Simulation summary

Task: estimate the DFT (r2SCAN) result for orthorhombic ScAlB4 in Cmmm, no. 65.
Answer: bulk modulus 192 GPa

Q: What does DFT (r2SCAN) give for monoclinic Ba(O2)3 in C2/c, no. 15?
A: The net magnetic moment is 0.57 μB/atom.